First-principles data

| Compound | Symmetry | Case | Method | Remark | Highest-frequency Γ mode without LO–TO splitting [1/cm] |
|---|---|---|---|---|---|
| TlTeH | P-1 | - | r2SCAN+rVV10 | doubtful: it relaxed to a cell whose proportions differ from the given one's by over 8%; without LO-TO splitting | 4335 |
| GaW2 | I4/mcm | - | hybrid DFT (HSE06) | without LO-TO splitting | 345 |
| BaCuZn2 | R3m | - | hybrid DFT (HSE06) | without LO-TO splitting | 184 |
| AuNi4Sc | F-43m | +3.6% uniaxial strain along [111] | DFT (r2SCAN) | without LO-TO splitting | 354 |
| Pt2PdBaO6 | Cmmm | on the lattice of SrPdPt2O6 | MACE-MPA-0 (machine-learned potential) | without LO-TO splitting | 631 |
| ThLi2Rb2O4 | C2/m | - | DFT (r2SCAN) | without LO-TO splitting | 575 |
| Cu2LaBaGe2 | P-3m1 | - | DFT-PBEsol | without LO-TO splitting | 208 |
| GaNiTa | F-43m | - | hybrid DFT (HSE06) | without LO-TO splitting | 275 |